Calculated properties

Q: What does MACE-MPA-0+D3(BJ) (machine-learned potential) give for ilmenite-type MgGeO3 (R-3) (-3% biaxial strain in the (10-10) plane)?
A: The strain energy is 19.83 meV per atom and the mean biaxial stress (tension positive) is -11.13 GPa.

Task: estimate the PET-OMAD-S (machine-learned potential) result for Ag1 Ba1 Bi1 Sr1 (F-43m) (+1.5% biaxial strain in the (111) plane).
Answer: strain energy 2.583 meV per atom and mean biaxial stress (tension positive) 0.820 GPa